r2SCAN gives a 2D sheet of PtSSe (P21/m) (2-layer-thick film) a calculated band-gap energy of 0.9 eV.
PBEsol gives ordered W0.5Mo0.5O3 (P4cc) a cell parameter a of 5.212 angstrom, a unit-cell edge length c of 7.933 angstrom, a mass density of 5.791 g/cm³, a mean nearest-neighbour distance of 1.817 angstrom and an average distance d_avg from W to the 5 nearest atoms of 1.875 angstrom.
PBE gives PbSiGe2 (R3m) (remark: without LO-TO splitting) an ω_max(Γ) of 343 cm^-1.
PBE predicts that a neutral Zn-site vacancy (V_Zn) in ordered Mg0.5Zn0.5Se (P3m1) (36-atom host supercell) has a mean radial displacement of the defect's first coordination shell (positive outward) of 0.059 angstrom and a displacement d_max of the most displaced host atom of 0.186 angstrom.
PBE0@PBE gives the (11-20) Al2InBP4 surface (P3m1) (film thickness 9.4 Å) a conduction band minimum below the vacuum level of 3.4 eV.
PBE+D3 gives Li4Zn4As3P (P-43m) a calculated largest energy gap near the Fermi level of 0.863 eV and a calculated energy gap between occupied and unoccupied states of 0.863 eV.
PBE gives As substituting for Se (site 1 of 4) in a sheet of Sn2GeS2Se4 (25% As) (remark: doubtful) a net spin magnetisation per cell of 0.193 μB and a maximum spin magnetic moment on a single atom of 0.035 μB.
r2SCAN predicts that SiAsPO7 (P21) (remark: doubtful: it includes the strain energy of another functional's geometry) has a mixing energy relative to SiP2O7 and SiAs2O7 in the P21/c structure of 6.304 meV atom⁻¹.
MACE-MPA-0+D3(BJ) (machine-learned potential) predicts that ordered Ga0.5Al0.5As (Pmn21) has an E_f of -0.4 eV/atom.
PBE gives the (0001) surface of Mg3Au (P63/mmc) (4.3 Å film) a N(E) within ~0.2 eV of E_F of 0.374 states/eV per atom.
PET-OMat-S+D3(BJ) (machine-learned potential) predicts that ordered Hf0.5Zr0.5Cl4 (P2) has a shear modulus (VRH average) of 6.07 GPa, a polycrystalline Young's modulus (Hill) of 15.46 GPa, a maximum zone-centre vibrational frequency of the computational cell of 392.7 cm^-1 and a mixing energy relative to HfCl4 and ZrCl4 in the P2/c structure of -0.387 meV atom⁻¹.
r2SCAN gives molybdenite (molybdenum disulphide) (P63/mmc) a calculated largest energy gap near the Fermi level of 1.046 eV and a calculated energy gap between occupied and unoccupied states of 1.046 eV.
MACE-MPA-0 (machine-learned potential) predicts that the (100) θ-aluminum oxide surface (film thickness 17.4 Å) has a γ_surf of 0.6 J/m2. Experimentally, Al2O3 (phase not stated) has a mean surface energy of 0.905 J/m² (polycrystal).
PBEsol predicts that CsSi (cesium monosilicide) (Cmcm) has a N(E) within ~0.2 eV of E_F of 0.585 states/eV per atom and an average band velocity magnitude at E_F of 3.249 10⁵ m/s.
PBE+D3(BJ) gives MoW2TaSe8 (P3m1) an E_f of -0.6 eV/atom.
PBEsol predicts that N substituting for O in CuO (P42/mmc) (1 in 16) has a cell parameter a of 2.895 angstrom, a unit-cell edge length c of 5.093 angstrom, an average distance from the dopant site to its 4 nearest neighbors of 1.889 angstrom and a change in cell volume per atom of -0.345 %.